Simulation summary

According to r2SCAN, a neutral Pt vacancy (next to 2 S and 4 Se) in a sheet of Pt2SSe3 (24-atom cell) has an EA of 5.04 eV.
At the PBEsol level, the point defect Sn_In in Mg8Ag2In intermetallic [Imm2, #44] (1 in 4) shows a density of states within about 0.4 eV of the Fermi energy of 0.334 states/eV per atom.
According to HSE06, Pb substituting for Al (site 1 of 4) in Al [P31m] (1 in 54) (remark: doubtful) has a density of states within about 0.4 eV of the Fermi energy of 0.400 states/eV per atom.
At the HISS level, AsGa6P5 [P31m, #157] shows a calculated lowest direct bandgap of 2.343 eV and an orientationally averaged effective hole mass (harmonic average) of 0.266 m0.
According to HSE06, a (111) film of titanium trialuminide (TiAl3) (about 9 Å thick) has a vacuum work function of 4.38 eV.
According to HISS, a sheet of CoSb2O3Br2 (remark: not the ground state) has an EA of 3.27 eV.
At the r2SCAN level, LaMgNS [Pmc21, #26] shows an a of 3.809 Å, a b-axis lattice constant of 6.162 Å, a lattice parameter c of 6.764 Å, a calculated density of 4.378 g/cm^3, a ⟨dNN⟩ of 2.248 Å and a S–neighbour distance averaged over the 2 closest atoms of 2.455 Å.
At the WC level, a r-Al2Ti(001) slab (12.1 Å film) shows a density of states within about 0.2 eV of the Fermi energy of 0.490 states/eV per atom.